A (1 1 0)-oriented surface of titanium tantalum germanide Ti2TaGe in P4/mmm (t_film = 4.7 Å) was studied in HSE12+SOC (remark: doubtful: it includes the strain energy of another functional's geometry), where its specific surface energy equals 2.06 J/m².
Within DFT (PBEsol), a freestanding sheet of MoWSSe3 in P21/m (layer count 2) is found to have a CBM depth below vacuum of 3.77 eV.
A (0 1 0)-oriented surface of Cd2Pb4S3Se3 in C2/m (t_film = 12.4 Å) was studied in DFT (PBEsol), where its specific surface energy equals 0.36 J/m².
A sheet of NbW3Te8 was studied in r2SCAN meta-GGA, where its work function Φ equals 4.90 eV.
The (110) surface of NiCu3 in P4/mmm (7.1 Å film) was studied in HSE06 hybrid DFT (remark: doubtful: it includes the strain energy of another functional's geometry), where its specific surface energy equals 1.60 J/m².
Within r2SCAN meta-GGA, a (10-10)-oriented surface of cobalt platinum fluoride CoPtF6 in R-3 (t_film = 5.8 Å) is found to have a specific surface energy of 0.61 J/m².
Within DFT (PBEsol), a neutral O vacancy (site 1 of 4) in Sn3GeO8 in Pmmm (24-atom cell) is found to have a theoretical largest spacing between adjacent energy levels near the Fermi level of 0.647 eV and a theoretical HOMO-LUMO gap of 0.647 eV.
Within r2SCAN+D3(BJ)-ATM, a neutral tungsten self-interstitial in vanadium tungsten molybdenum sulfide V2WMoS8 in P-6m2 (cell size N_atoms = 36) is found to have a density of states N(E) averaged over approximately E_F ± 0.4 eV of 0.257 states/eV per atom, a spin polarisation near the Fermi level of -21.27 %, a net spin magnetic moment per cell of 2.81 Bohr magnetons and a largest on-site spin moment of 0.908 Bohr magnetons.
intermetallic SrMg2Rh2 in I4/mmm was studied in HSE12s, where its density of states N(E) averaged over approximately E_F ± 0.4 eV equals 0.308 states/eV per atom, its Voigt–Reuss–Hill shear modulus equals 28.43 GPa, its Young's modulus (Voigt–Reuss–Hill average) equals 75.06 GPa, its C11 equals 106.7 GPa, its C12 equals 33.32 GPa and its C13 equals 60.61 GPa.
Within r2SCAN meta-GGA, a (1 1 0)-oriented surface of ZnCu2GeS2Se2 in Pmn21 (t_film = 10.0 Å) is found to have an average nearest-neighbor distance ⟨d_NN⟩ of 2.277 Å, a slab thickness d between the centres of the outermost atoms of 9.116 Å and a minimum interatomic distance of 2.210 Å.
The (110) surface of full-Heusler TiMn2Ge in Fm-3m (6.1 Å film) was studied in DFT (PBEsol) (remark: doubtful), where its work function Φ equals 4.57 eV.
AlMgNO in Pca21 was studied in DFT (PBEsol), where its E_form equals -2.04 eV atom⁻¹.
Within DFT (PBEsol), Zn substituting for Mn in MnFe2Al in Fm-3m (1 in 8) (remark: not the ground state; doubtful: two programs disagree under PBEsol) is found to have a spin polarisation near the Fermi level of 55.87 % and a net spin magnetic moment per cell of 11.95 Bohr magnetons.
Within DFT (PBEsol), Br substituting for S (3-fold site) in Hf5S8 in R-3m (1 in 16) is found to have a density of states N(E) averaged over approximately E_F ± 0.4 eV of 0.343 states/eV per atom.
Platinum-site palladium in barium platinum tin germanide BaPtSnGe2 in I4mm (sublattice concentration 1/5) was studied in DFT-LDA, where its density of states N(E) averaged over approximately E_F ± 0.4 eV equals 0.370 states/eV per atom.
Within HSE06 hybrid DFT, a (1 0 1)-oriented surface of intermetallic Sc4HfPd5 in P4/mmm (t_film = 12.8 Å) is found to have a theoretical energy band gap of 0.00 eV.